{"formula": "4H-SiC", "sg": "P63mc", "case": "Cl on C's site, 4H polytype, hexagonal (h) C site, charge +3, no free-carrier scattering, 1e20 defects/cm³, averaged over directions", "xc": "PBEsol (partly with r2SCAN force constants) + T-matrix and Boltzmann transport", "remark": "the same calculation in r2SCAN missed its lab check on dopants that give free carriers; the defect's scattering is probably a little low; from a small supercell, whose images affect the defect strongly", "κ_lat at 300 K with boundary scattering (L = 20 nm) [W/mK]": 23.5, "κ_lat at 300 K with boundary scattering (L = 100 nm) [W/mK]": 49.1, "κ_lat at 300 K with boundary scattering (L = 1000 nm) [W/mK]": 98.5}